Computed values

With DFT-PBEsol, we obtain for a (010) slab of Bi3SbSe6 (P21/m, No. 11) (8.2 Å thin film) an E_vac − E_VBM of 5.22 eV.

With DFT-PBEsol, we obtain for Ta5Fe (P4/mmm) a lattice parameter a of 3.175 angstrom, a lattice parameter c of 9.759 angstrom, a ρ of 16.21 g/cm3, a mean nearest-neighbor separation of 2.747 angstrom and a shortest interatomic distance of 2.685 angstrom.

Calculations on TiSnSSe3 (Pm, No. 6) with rev-vdW-DF2 yield a D(E) averaged from about 0.2 eV below to about 0.2 eV above EF of 0.280 states/eV per atom.

Calculations on a (001) slab of Ru5Ir6Co (Immm, No. 71) (17.0 Å thin film) with DFT-PBEsol yield a specific surface energy of 3.50 J m⁻².